cubic diamond (C), substitutional Ti (Ti_C), neutral, 1e20 defects/cm³ by PBEsol (partly with r2SCAN force constants) + T-matrix and Boltzmann transport (remark: the same calculation in r2SCAN missed its lab check; from a small supercell, whose images affect the defect strongly) → lattice thermal conductivity at 200 K 1070 W/(m K), lattice thermal conductivity at 400 K 456 W/(m K), lattice thermal conductivity at 600 K 381 W/(m K)
adsorbate-free Cu (111) facet, O atom (bonded to 3 Cu of the surface) of the adsorbed product of the step RuO4 → RuO3* + O*, coverage 1.14 per nm² by RPBE ΔSCF on r2SCAN+rVV10 geometries (remark: its lab check passed, but had no case like this; the product may have lower forms) → core-level O 1s binding energy (from the Fermi level, calibrated to one measured line) 528.82 eV
step from cyclo[CH(O)CHCHCHCHCH]* and O* (initial state) to cyclo[CCHCH(O)CHCHCH]* and OH* (final state) on the Ru(10-15) facet by harmonic transition-state theory on rev-vdW-DF2 (remark: this method missed its lab check on barriers) → log10 of the forward rate constant in s⁻¹ (200 °C, per site at unit coverages) 1.4, log10 of the forward rate constant in s⁻¹ (300 °C, per site at unit coverages) 3.4, log10 of the forward rate constant in s⁻¹ (400 °C, per site at unit coverages) 4.9, log10 of the backward rate constant in s⁻¹ (300 °C, per site at unit coverages) 6.5
reaction Co(EtCp)2* + H* → Co(EtCp)* + EtCpH* on Si-terminated CoSi2(111), EtCpH: 1-ethylcyclopentadiene by r2SCAN+rVV10//rev-vdW-DF2 (remark: the same calculation in rev-vdW-DF2 missed its lab check; the path may rise further; only an estimate, as no saddle converged) → activation barrier from the separately adsorbed reactants 2.16 eV
an isolated pair of neutral Mn and Lu atoms, lowest electronic state found, head-on collision, by centre-of-mass energy by scalar-relativistic ωB97M-V (remark: not checked against measurements) → distance of closest approach (at 1000 eV) 0.625 Å, distance of closest approach (at 3000 eV) 0.4519 Å
the aqueous cleavage of the Si-H bond of Si(GeH3)2(SiH3)-H (a cluster model of SiGe) by F⁻, 3 further explicit waters, etchant at 1 mol/L, associative path by ωB97M-V/C-PCM//B3LYP-D4 (remark: this method missed its lab check) → Gibbs energy barrier at 25 °C (largest rise from the reactants or any minimum reached first) 128.6 kJ/mol, log10 of the Eyring rate per bond in s⁻¹ (25 °C, 1 mol/L of etchant) -9.7
protolytic elimination of HCl from WOCl4 + CH3OH to form WO(CH3O)Cl3 in the gas phase by transition-state theory with Eckart tunneling on CCSD(T)//ωB97X-D3(BJ) (remark: the same calculation in ωB97M-V missed its lab check on rates; its basis overbinds saddles with such heavy atoms, so the barrier is probably too low) → log10 of the rate constant in cm³ molecule⁻¹ s⁻¹ (100 °C, high-pressure limit) -13.5, log10 of the rate constant in cm³ molecule⁻¹ s⁻¹ (200 °C, high-pressure limit) -13.6, log10 of the rate constant in cm³ molecule⁻¹ s⁻¹ (300 °C, high-pressure limit) -13.7, log10 of the rate constant in cm³ molecule⁻¹ s⁻¹ (400 °C, high-pressure limit) -13.7
the reaction MoHOCl3* + H* → MoOCl3* + H2* on Mo(110) by rev-vdW-DF2 (remark: this method missed its lab check; only an estimate, as no saddle converged) → activation barrier from the separately adsorbed reactants 0.97 eV
an extra Mn atom in amorphous SiO2, charge +2, Fermi level at mid-gap, mean over cells' lowest sites by DD-PBE0 on r2SCAN geometries (remark: not checked against measurements; a learned potential made the glass) → solution energy (against a free Mn atom) -2.14 eV
regular O atom near the a-HfO2/a-InGa3Zn2O8 interface, 3.4 Å into the amorphous HfO2 from interface 1, total charge +1, reaction: O-H → H on another O, sought towards the channel's middle by DFT (r2SCAN) (remark: one path at one site in one model; an end point may not be fully relaxed; may include a change elsewhere in the stack; the path dips below its end; not checked against measurements) → reverse barrier 0.80 eV, reaction energy (final less initial state) -0.19 eV
gas-phase dissociation InMe2(NiPr2)⁻ → InMe2⁻ + NiPr2 by ωB97M-V//ωB97X-D3(BJ) (remark: not checked against measurements) → dissociation energy at 0 K 1.75 eV
Pd2Si (palladium silicide) (P-62m, No. 189), 0.2 at.% excess Pd by PBEsol + dilute-defect thermodynamics (remark: the same calculation in r2SCAN missed its lab check on diffusion in compounds; the crystal distorts easily, so it may depend on the cell) → effective activation energy at 300 °C of diffusion by the Pd vacancy, formation plus migration (in the basal plane) 2.83 eV, effective activation energy at 300 °C of diffusion by the Pd interstitial, formation plus migration (in the basal plane) 0.50 eV
bare (110) face of tungsten, phenylphosphonic acid adsorbed, 1.13 nm² cell by optB88-vdW//r2SCAN+rVV10 (remark: not checked against measurements) → molecular adsorption energy (negative if bound) -3.56 eV
I_Ni defect 4.2 Å beneath the Al/Ni-terminated (110) surface of NiAl by r2SCAN+rVV10 on rescaled rev-vdW-DF2 geometries (remark: the same calculation in rev-vdW-DF2 missed its lab check on pure metals) → substitution energy (I taken from gaseous HI minus ½ H2, Ni returned to ferromagnetic solid Ni) 6.76 eV
zircon-type HfSiO4, complex of a Hf vacancy and H in an interstitial position (V_Hf–H_i), charge 0, spin 1/2, about C1 symmetry, nucleus: Hf with 8 O at 1.99 to 2.40 Å, 2.4 Å from the atom with the most spin by r2SCAN on HSE06 geometries (remark: this charge is never the stable one) → net spin on the atom (in its Voronoi cell) -0.008 electrons
reaction Al(MeCp)I2* → Al(MeCp)I* + I* on Al/Sc-terminated Al3Sc(111) by r2SCAN+rVV10//rev-vdW-DF2 (remark: this method puts whole depositions too far uphill; an adsorbate has partly split) → reaction energy (each species adsorbed separately) -0.16 eV
the aqueous cleavage of the Si-O bond of Si(OH)3-OSi(OH)3 (a cluster model of SiO2) by HF with H3PO4, 3 further explicit waters, etchant at 1 mol/L, its parts already together, associative path by r2SCAN-D4/SMD//B3LYP-D4 (remark: this method missed its lab check; the change with temperature is unreliable) → log10 of the Eyring rate per bond in s⁻¹ (80 °C, 1 mol/L of preassociated etchant) 3.9, log10 of the Eyring rate per bond in s⁻¹ (160 °C, 1 mol/L of preassociated etchant) 3.2
zinc-blende GaAs (F-43m), Cl on As's site by r2SCAN with HSE06 band edges → zero phonon line (hole capture at charge 0) 0.91 eV, relaxation energy (hole capture at charge 0) 0.92 eV, mean phonon energy (hole capture at charge 0) 5 meV, lower bound on the Huang Rhys factor (hole capture at charge 0) 169.1, classical barrier to nonradiative capture (hole capture at charge 0) 0.00 eV
alpha-quartz SiO2 (P3221, No. 154), complex of a F atom occupying an O lattice site and an O vacancy (F_O–V_O), charge 0, spin 1/2, about C1 symmetry by r2SCAN on HSE06 geometries → net spin on all the F atoms 0.01 electrons, net spin on all the O atoms 0.27 electrons, net spin on all the Si atoms 0.72 electrons
pair of neutral Ne and I atoms in vacuum, lowest electronic state found, classical scattering by the repulsive part of the potential, by centre-of-mass energy by scalar-relativistic LDA (remark: not checked against measurements) → momentum-transfer cross section (at 100 eV) 3.46 Å², momentum-transfer cross section (at 300 eV) 2.11 Å², momentum-transfer cross section (at 1000 eV) 1.04 Å², momentum-transfer cross section (at 3000 eV) 0.487 Å²
the reaction CH3NH2* → CH3NH* + H* on Si/Ti-terminated C54-TiSi2(131) (axes a < b < c) by rev-vdW-DF2 (remark: this method missed its lab check) → activation barrier from the adsorbed reactant 0.99 eV, energy of the transition state relative to the gas-phase reactant -0.64 eV
Cu3Au-type HfIr3, averaged over orientations, single crystal with fully diffuse surfaces by r2SCAN + SOC + a Boltzmann size-effect model (remark: not checked against measurements; its bulk resistivity comes from a calculation that missed its lab check) → square-wire resistivity at 295 K (5 nm wide) 31.4 μΩ cm, square-wire resistivity at 295 K (10 nm wide) 22.3 μΩ cm, square-wire resistivity at 295 K (20 nm wide) 17.6 μΩ cm, square-wire resistivity at 295 K (50 nm wide) 14.9 μΩ cm
the reaction Co(PF3)* → Co* + PF3* on Al/Co-terminated CoAl(110) by harmonic transition-state theory on r2SCAN+rVV10//rev-vdW-DF2 (remark: the same calculation in rev-vdW-DF2 missed its lab check on barriers; the energy of spin polarization is rev-vdW-DF2's; the program warned about an electronic state; the saddle has no imaginary mode on a rigid slab; may be too high, as its change with spin is borrowed; an earlier saddle may be higher; the saddle is mainly another motion than the bond's breaking; the slab's lower magnetic state isn't used) → log10 of the backward rate constant in s⁻¹ (300 °C, per site at unit coverages) 6.7
aqueous conversion of [NiCl2(OH)(H2O)3]⁻ (octahedral, triplet) to [NiCl2(OH)(H2O)2]⁻ (square pyramidal, triplet), balanced by liquid water by LC-ωPBE-D3(BJ)/SMD//B3LYP-D4 with no outer waters (remark: not checked against measurements) → standard Gibbs energy change at 25 °C -3.6 kJ/mol
diamond cubic Si (Fd-3m), Zn on Si's site next to Zn on Si's site, charge -1, spin 1/2, about C2h symmetry, nucleus: Si with 4 Si at 2.34 to 2.36 Å, 2.34 Å from the atom with the most spin, mean of 4 alike by DD-PBE0 on HSE06 geometries (remark: probably depends on the cell's size) → net spin on the atom (in its Voronoi cell) 0.015 electrons
Mn substitution for Al at the (101)[010] symmetric tilt GB in CuAl2 (θ phase), substituting for Al 2.4 Å from the boundary plane, one solute atom per 0.92 nm² by DFT (r2SCAN) (remark: not checked against measurements; a lower structure of the clean boundary exists) → segregation energy from a substitutional site in bulk CuAl2 (negative if bound) -0.11 eV
P in place of one Ir atom 0.7 Å below the stepped Ir(211) surface by rev-vdW-DF2 (remark: this method missed its lab check on pure metals) → substitution energy (P taken from gaseous PH3 minus 3/2 H2, Ir returned to solid Ir) -0.81 eV, segregation energy (from the like site 4.6 Å deep, negative if this site is favored) -1.88 eV
amorphous mixed oxide of indium, gallium and zinc in the atomic proportions 4:1:1, O atom (bonded to 3 In; to 4 In without the defect; 2.37 Å from the defect) at an O vacancy holding two H (charge +2; as one H on metal and a hydroxyl; the missing O was bonded to 4 In; nearest metals In at 2.1 Å, In at 2.2 Å, In at 2.3 Å, In at 2.7 Å and In at 3.6 Å) by DFT (r2SCAN) (remark: not checked against measurements; a learned potential made the glass; includes a lasting rearrangement of the glass; without the cell's charged background, about 0.2 eV higher per unit of positive charge; with the core hole its sign may differ) → initial-state O 1s binding-energy shift (relative to its element's mean in the defect-free film) 0.07 eV, initial-state O 1s binding-energy shift (relative to the same atom without the defect) -0.34 eV
SiCl3I* -> SiCl2I* + Cl* on IrSi(011) with Si termination, in the b < a < c setting by rev-vdW-DF2 (remark: further bonds break past the saddle) → Si-Cl distance in the transition state (breaking bond) 2.19 Å, magnitude of the transition state's imaginary frequency (rigid slab) 106 cm-1, net Bader charge on the adsorbate in the transition state -0.14 e, zero-point correction to the forward barrier -0.02 eV
InGaZnO4 (indium gallium zinc oxide) (P2/m, No. 10), complex of a Li atom occupying a Zn lattice site and an O vacancy (Li_Zn–V_O), with its cations ordered, on the O site with 3 In + 1 Zn neighbours at a mean 2.12 Å, net spin 0 μB at charge +1 and 1 μB at charge 0, in a metastable form at charge +1 by hybrid DFT (HSE06) (remark: one charge is never the lowest (negative U)) → mass-weighted displacement ΔQ between the charge states (+1/0) 3.84 amu^½ Å, largest displacement of an atom between the charge states (+1/0) 0.17 Å
tetragonal SrTiO3 (I4/mcm, No. 140), Ti vacancy (V_Ti), charge -1, spin 1/2, about C1 symmetry, nucleus: O with 2 Ti at 1.86 to 2.06 Å and 3 Sr at 2.70 to 2.84 Å, 2.9 Å from the atom with the most spin by PBEsol on HSE06 geometries (remark: this charge is never the stable one; the state is in doubt; some of the distortion may be the host's own) → isotropic ¹⁷O hyperfine coupling a -4.77 MHz, axial ¹⁷O hyperfine coupling b (A∥ = a + 2b) -4.51 MHz, quadrupole coupling eQVzz/h of ¹⁷O 0.90 MHz, net spin on the atom (in its Voronoi cell) 0.029 electrons
amorphous ternary oxide containing indium and gallium in a mole ratio of 1 to 5, O atom (neighbours Ga at 1.82 Å (which has 4 O), Ga at 1.83 Å (4 O), In at 2.14 Å (4 O); 5.56 Å from the defect) at an O vacancy holding one H (charge 0; as H on metal; the missing O was bonded to 1 In and 2 Ga; nearest metals Ga at 1.8 Å, In at 2.1 Å, Ga at 2.7 Å, Ga at 3.5 Å and Ga at 3.6 Å) by HSE06 on r2SCAN geometries (remark: a learned potential made the glass; it may ionize in a larger cell; this form is never the stable one in HSE06) → net s spin on the atom (in its PAW sphere) 0.020 electrons, net p spin on the atom (in its PAW sphere) 0.029 electrons